Q: What does r2SCAN on r2SCAN+rVV10 geometries give for a surface Ir atom (bonded to 9 Ir, and to P of the adsorbate; 0.1 Å above the adsorbate-free surface's top heavy atom) beside intact adsorbed PH3 on pristine Ir(111) (coverage 0.98 per nm²) (remark: at best metastable, as a reacted form is lower)?
A: The ground-state partial charge on Ir from Bader analysis is -0.17 e and the QTAIM charge of Ir in the presence of the core hole, including the hole's charge is -0.31 e.